Computed values

Calculations on a sulfur dopant on a bromine site in CsO$_3$Br (space group R3m, No. 160) (1 of 9 replaced) with TM yield a total spin moment per cell of 1 Bohr magnetons and a maximum atom-resolved spin moment of 0.205 Bohr magnetons.
Calculations on a zinc dopant on a bismuth site in Bi$_2$Ge$_3$O$_9$ (space group P6$_3$/m, No. 176) (1 of 4 replaced) with DD-r2SCANH (remark: doubtful) yield a total spin moment per cell of 1 Bohr magnetons.